First-principles data

r2SCAN meta-GGA gives KCuSe2 (space group P4/mbm) a bulk modulus K of 26 GPa.

r2SCAN meta-GGA gives the (11$\bar{4}$) face of HfMo$_{7}$N$_{12}$ (space group Cm) an E$_{surf}$ of 1.73 J m⁻².

r2SCANh predicts that Ba$_{2}$CaCrO$_{6}$ (space group Fm$\bar{3}$m) has a ΔE$_{f}$ of -2.57 eV atom⁻¹.

r2SCAN meta-GGA predicts that TlSc3O5 (space group Cmcm) has an atomic volume of 14.7 Å³/atom.

HSE06 hybrid DFT predicts that Sr$_{2}$HfO$_{4}$ (space group P4$_{2}$/ncm) has a computed electronic band gap of 5.42 eV.

DFT (PBEsol) predicts that CsTi$_{6}$O$_{6}$N$_{3}$ (space group P$\bar{3}$1m) has an atomic volume of 13.5 Å³/atom.

r2SCAN meta-GGA gives CaPtGe$_{2}$Te$_{6}$ (space group R$\bar{3}$m) a crystal density of 6.79 g/cm^3, an energy relative to competing phases of 112 meV per atom, an atomization energy per atom of 3.35 eV atom⁻¹ and a DOS at the Fermi level of 0.43 per eV per atom.

r2SCAN+U predicts that LaCu$_{2}$O$_{4}$ (space group C2/c) (remark: the magnetic order is undecided) has a total magnetic moment per atom of 0.14 Bohr magnetons per atom.

r2SCAN+rVV10 gives Li$_{2}$Mg$_{22}$N$_{7}$F$_{25}$ (space group P4/mmm) an atomic volume of 10.5 Å³/atom.

B3LYP gives Ba13LaAcSn13O42 (space group P1) a crystal density of 6.97 g/cm^3 and an energy relative to competing phases of 11 meV per atom.

r2SCAN+rVV10 predicts that CsIr4Ga2Ge2 (space group I4/mmm) has a ΔE$_{f}$ of -0.32 eV atom⁻¹.

r2SCAN+rVV10, with faces that a learned potential relaxed and DFT didn't predicts that CsCu$_{2}$TaTe$_{2}$S$_{2}$ (space group Ama2) has a nanoparticle formation energy ΔE$_{f}$ at a size of 5 nm, using slab models relaxed only with a machine-learned interatomic potential of -0.703 eV atom⁻¹.

r2SCAN meta-GGA gives YZr$_{2}$V$_{3}$N$_{3}$ (space group Pmm2) a ΔE$_{f}$ of -1.26 eV atom⁻¹.

r2SCAN meta-GGA predicts that Ti$_{7}$WN$_{8}$ (space group Fm$\bar{3}$m) has a ΔE$_{f}$ of -1.71 eV atom⁻¹.

QSGW with the vertex gives BaIr$_{2}$P$_{2}$ (space group P3$_{2}$21) a quasiparticle band gap from QSGW including vertex corrections of 0.39 eV and a lowest direct QP bandgap (QSGW incl. vertex correction) of 0.42 eV.

HSE06 hybrid DFT gives In$_{2}$AlP$_{3}$ (space group Cc) a total magnetic moment per atom of 0.00 Bohr magnetons per atom.

HSE06 hybrid DFT predicts that Al$_{3}$BC$_{3}$ (space group P$\bar{3}$c1) has a computed electronic band gap of 2.59 eV.

r2SCAN meta-GGA predicts that Li$_{3}$YPt$_{2}$In$_{2}$ (space group R$\bar{3}$m) has a crystal density of 8.07 g/cm^3, an atomization energy per atom of 3.84 eV atom⁻¹ and a DOS at the Fermi level of 0.376 per eV per atom.

r2SCAN meta-GGA gives the (0001) face of Li$_{2}$Hf$_{3}$N$_{4}$ (space group P6$_{3}$/mmc) an E$_{surf}$ of 0.42 J m⁻².

r2SCAN meta-GGA predicts that ScCo2Si2 (space group P4/nmm) has an atomic volume of 13.4 Å³/atom.

r2SCAN meta-GGA predicts that YFe11Al (space group P4/nmm) has a ΔE$_{f}$ of -0.04 eV atom⁻¹.

r2SCAN meta-GGA gives W$_{5}$ReC$_{6}$ (space group P$\bar{6}$2m) a bulk modulus K of 412 GPa.

r2SCAN meta-GGA gives the (111) face of BaBeGeO$_{4}$ (space group Pna2$_{1}$) an E$_{surf}$ of 0.86 J m⁻².

r2SCAN+rVV10 gives a neutral Te vacancy in Mg7Zn2As2Te6 (space group P-4m2) (Te-rich) a formation energy E$_{f}$ of 3.46 eV.

r2SCAN meta-GGA gives the (110) face of TiZn$_{16}$Sn$_{7}$Si$_{8}$As$_{32}$ (space group P$\bar{4}$) an E$_{surf}$ of 0.71 J m⁻².

r2SCAN meta-GGA gives Ca$_{7}$RuO$_{7}$ (space group P4/nmm) (remark: the magnetic order is undecided) a total magnetic moment per atom of 0.06 Bohr magnetons per atom.

r2SCAN meta-GGA gives the (100) surface of Hf3ReOs2N (space group Fd-3m) an E$_{surf}$ of 3.00 J m⁻².

r2SCAN+rVV10 gives the (011) face of InRh$_{3}$Te$_{2}$S$_{3}$ (space group P2$_{1}$2$_{1}$2$_{1}$) an E$_{surf}$ of 1.03 J m⁻².

r2SCAN meta-GGA predicts that In$_{8}$Ga$_{3}$N$_{11}$ (space group Cmc2$_{1}$) has a rigidity modulus of 69 GPa and a Young modulus of 179 GPa.

HSE06 hybrid DFT predicts that a neutral missing O atom (v$_{\mathrm{O}}$) in BeAl$_{2}$O$_{4}$ (space group Fd$\bar{3}$m) (O-rich) has a formation energy E$_{f}$ of 7.10 eV.

r2SCAN meta-GGA gives the (11-1) surface of NiPdSi2 (space group P21/m) (no spin) a work function of 4.82 eV.

the study of doping limits (r2SCAN, against HSE06's band edges) predicts that Ba$_{3}$Ho$_{2}$O$_{5}$Cl$_{2}$ (space group I4/mmm) has a Fermi-level limit for hole doping, measured upward from the top of the valence band of 1.05 eV and an n-type doping limit below the conduction band minimum of 0.69 eV.